DFT results

4H-SiC, defect pair of a S dopant on a C site and a vanadium dopant on a Si site, 4H polytype, charge +1, spin 1, on the quasi-cubic site of C and the quasi-cubic site of Si, about C3v symmetry, nucleus: Si with 3 C at 1.84 to 1.85 Å and 1 S at 2.18 Å, 3.73 Å from the atom with the most spin, mean of 3 alike by HSE06 -> atomic spin population (Voronoi partitioning) 0.009 electrons, spin-up minus spin-down s occupation in the atom's PAW sphere 0.001 electrons, local p-channel spin population (PAW-sphere projection) 0.004 electrons, d-orbital spin population in the atom's PAW sphere 0.001 electrons